r2SCAN on HSE06 geometries run on monoclinic hafnium(IV) oxide (P21/c, No. 14), Sr_Hf–Ta_Hf center, charge -2, spin 1/2, about C1 symmetry, nucleus: Sr with 7 O at 2.28 to 2.47 Å, part of the defect, 3.32 Å from the atom with the most spin (remark: the isotropic part lacks core polarization) finished: isotropic HFC of ⁸⁷Sr = 0.15 MHz, dipolar hyperfine coupling constant T of ⁸⁷Sr (A∥ = a_iso + 2T) = -0.10 MHz